Computed values

Within PBEsol on rescaled r2SCAN geometries, a free-standing [110] nanowire (d = 1.66 nm) of nickel disilicide [No. 225] (63 atoms per repeat, as Ni21Si42, 300 K, current along the wire) (remark: not checked against measurements) is found to have a Sharvin conductance at a Fermi-level offset of -0.2 eV of 15.4 G₀, a Sharvin conductance at a Fermi-level offset of -0.1 eV of 15.7 G₀, a Sharvin conductance at a Fermi-level offset of +0.1 eV of 15.0 G₀ and a Sharvin conductance at a Fermi-level offset of +0.2 eV of 14.8 G₀. The reaction Al (adatom) + As (top layer) → Al (top layer) + As (adatom) (an adatom's exchange into the top layer) on otherwise bare Si(001)-2×1 surface with a full top layer of As atoms (2.36 nm² cell) was studied in RPBE//r2SCAN+rVV10 (remark: not checked against measurements; a lower path may exist), where its activation energy barrier (E$_a$) equals 1.22 eV and its reverse activation energy equals 0.89 eV. One HF molecule in porous organosilicate glass (SiCOH) with two methyl groups to three Si (modelled as Si27C18O45H54) (at one cell's bottleneck, centred 2.26 Å from the nearest atom of the undisturbed glass, closest contact H to H 2.10 Å) was studied in transition-state theory on r2SCAN+rVV10 (remark: not checked against measurements; the glass is a bond-switching model; may hold only below about 10^4 Pa; one of the path's saddles is unconfirmed, so the barrier may be too low; a lower path may be missing; uncertain by an order of magnitude or more; a real film may be far more permeable), where its log10 of that cell's dilute-gas permeability in mol/(m s Pa) at 25 °C equals -9.4. the gas-phase reaction Zn(acac)2 → Zn(acac) + acac (acac: acetylacetonato) was studied in a collision-limit estimate on PBE0-D3(BJ) (remark: not checked against measurements), where its log10 of the upper-bound first-order rate constant (s⁻¹) in the high-pressure limit at 200 °C equals -23.5, its log10 of the upper-bound first-order rate constant (s⁻¹) in the high-pressure limit at 300 °C equals -15.7 and its log10 of the upper-bound first-order rate constant (s⁻¹) in the high-pressure limit at 400 °C equals -10.2. An O atom (bonded to 2 In, 1 Ga and 1 Zn at 1.86 to 2.47 Å) in amorphous In-Ga-Zn oxide (In:Ga:Zn = 4:1:1) (defect-free, quenched sample 3) was studied in DFT-r2SCAN (remark: such values missed their lab check; a learned potential made the glass), where its ¹⁷O quadrupolar coupling constant C_Q equals 2.32 MHz and its EFG asymmetry parameter η equals 0.88. the dissociation of adsorbed CH$_3$O into adsorbed CH$_3$ and O on Mo/N-terminated β-Mo$_2$N(001) was studied in RPBE//rev-vdW-DF2 (remark: not checked against measurements), where its reaction energy E$_{rxn}$, non-interacting separate adsorbates equals -0.40 eV. Within DFT-HSE06, Te at the O position (Te$_{O}$) in m-zirconium oxide (on the O site with 3 Zr neighbours at a mean 2.09 Å, net spin 1 μB at charge +1 and 0 μB at charge 0) (remark: it has rearranged away from the named sites; one charge is never the lowest (negative U); the host also self-traps holes; such energies were too low in their lab check) is found to have a classical (Franck-Condon) emission energy for radiative hole capture at charge 0 of 1.70 eV and a vertical excitation energy from the VBM to the defect level, initial charge state +1 of 3.76 eV. Within CCSD(T)//ωB97X-D3(BJ), the gas-phase dissociative electron attachment e⁻ + PtCl3 → PtCl2 + Cl⁻ (remark: not checked against measurements) is found to have a thermochemical threshold E$_{th}$(0 K) of -1.72 eV. Within transition-state theory on r2SCAN+rVV10, H2 adsorbed on a full inhibitor layer of (diethylamino)trimethylsilane (bound by SiMe3(NEt2) + H* → SiC3H9* + C4H11N; 2.8 per nm²) on amorphous SiO$_2$ film surface with an areal OH density of 4.1/nm² (1.45 nm² cell, gas at 10 Pa) (remark: this method missed its lab check on layers' densities and losses; one patch of a glass that a learned potential made; the slab has a lower form) is found to have a log10(θ) at adsorption-desorption equilibrium for the intact molecule, 250 °C, reactions ignored of -6.6. Within RPBE ΔSCF on r2SCAN+rVV10 geometries, a Hf atom (bonded to 3 N and 5 C) of intact adsorbed HfCp(NMe2)3 on Mo(110) (clean surface) (coverage 0.89 per nm²) (remark: not checked against measurements; less sure for a transition metal in a compound) is found to have a core-level Hf 4f7/2 binding-energy shift (relative to Hf bonded to 3 N and 5 C in gaseous HfCp(NMe2)3, after adding the adsorbate-free surface's work function) of -0.15 eV. Within PBEsol on r2SCAN geometries, glide on (111) with slip vector 1/2[1-10] in gallium antimonide [No. 216] (in the shuffle set, under 3% compressive strain along the plane's normal, counting the work against that constant stress) (remark: not checked against measurements) is found to have a γ$_{usf}$ with in-plane atomic positions held fixed and relaxation along the plane normal of 869 mJ/m². Atomic site-swapping disorder in MoAl$_5$ [No. 167] (long-range order parameter -0.01, where 1 is ordered and 0 random) was studied in r2SCAN on PBEsol geometries (remark: a cell changed shape, which a film might not allow), where its approximate Al share of the projected DOS at the Fermi level equals 26 % and its approximate Mo share of the projected DOS at the Fermi level equals 74 %.